Calculated properties

hexagonal TaSi2 (space group No. 180), Pt diffusion via vacancies, on Si's site, paired with a vacancy of Si, rich limits set by the pure elements or spontaneous vacancies, ignoring other compounds | r²SCAN (remark: this method missed its lab check; diffusion in real samples may be far faster) | activation energy for diffusion including vacancy formation in the tantalum-rich limit: 2.11 eV | activation energy for diffusion including vacancy formation in the silicon-rich limit: 2.80 eV
cubic NiAl (space group No. 221), Pd diffusion via vacancies, on Ni's site, paired with a vacancy of Ni, rich limits set by the pure elements or spontaneous vacancies, ignoring other compounds | r²SCAN (remark: this method missed its lab check; an upper bound; diffusion in real samples may be far faster) | activation energy for diffusion including vacancy formation in the nickel-rich limit: 3.78 eV | activation energy for diffusion including vacancy formation in the aluminum-rich limit: 2.73 eV